Calculated properties

Q: What does DFT (PBEsol) give for hexagonal ErHgTl (space group P63mc, hexagonal)?
A: The room-temperature resistivity is 35.9 μΩ-cm.

Task: estimate the r2SCAN meta-GGA result for trigonal SrZr2N3 (space group P-3m1, trigonal).
Answer: room-temperature resistivity 39.0 μΩ-cm

Task: estimate the r2SCAN meta-GGA result for rhombohedral Hf3Be4C5 (space group R-3m, rhombohedral).
Answer: room-temperature resistivity 14.9 μΩ-cm

Task: estimate the r2SCAN meta-GGA result for CaLuAlSi2 (space group Pnma).
Answer: room-temperature resistivity 25.4 μΩ-cm

Task: estimate the r2SCAN meta-GGA result for tetragonal Pd5TlAs (space group P4/mmm, tetragonal).
Answer: room-temperature resistivity 14.6 μΩ-cm

Q: What does r2SCAN meta-GGA give for hexagonal Ta3WN4 (space group P-6m2, hexagonal)?
A: The room-temperature resistivity is 28.2 μΩ-cm.

Q: What does r2SCAN meta-GGA give for orthorhombic Lu3GeSe2 (space group Immm, orthorhombic)?
A: The room-temperature resistivity is 18.5 μΩ-cm.

Q: What does DFT (PBEsol) give for orthorhombic KHg2 (space group Imma, orthorhombic)?
A: The room-temperature resistivity is 44.2 μΩ-cm.

Task: estimate the DFT (PBEsol) result for Sc5Si2S3 (space group C2/m).
Answer: room-temperature resistivity 20.0 μΩ-cm

Task: estimate the DFT (PBEsol) result for orthorhombic DyAlB4 (space group Cmmm, orthorhombic).
Answer: room-temperature resistivity 10.9 μΩ-cm

Q: What does DFT (PBEsol) give for Hf2TlC MAX phase?
A: The room-temperature resistivity is 11.3 μΩ-cm.

Q: What does DFT (PBEsol) give for orthorhombic TiMoSi4 (space group F222, orthorhombic)?
A: The room-temperature resistivity is 24.0 μΩ-cm.

Q: What does r2SCAN meta-GGA give for tetragonal Sc4HfN5 (space group I4/m, tetragonal)?
A: The room-temperature resistivity is 11.0 μΩ-cm.

Q: What does DFT (PBEsol) give for Rh4Pd6CdSi5 (space group Pm)?
A: The room-temperature resistivity is 36.0 μΩ-cm.

Q: What does r2SCAN meta-GGA give for cubic NbW3 (space group Fm-3m, cubic)?
A: The room-temperature resistivity is 4.7 μΩ-cm.

Q: What does DFT (PBEsol) give for orthorhombic Sc2ZnB6 (space group Pbam, orthorhombic)?
A: The room-temperature resistivity is 17.3 μΩ-cm.